DFT results

crystal & space group & method & remark & enthalpy of formation [eV/atom] \\
\hline
Co3 Ni3 Ru2 Ta2 Ti2 & R3m, #160 & HSE06 hybrid DFT & doubtful: it includes the strain energy of another functional's geometry & 0.00 \\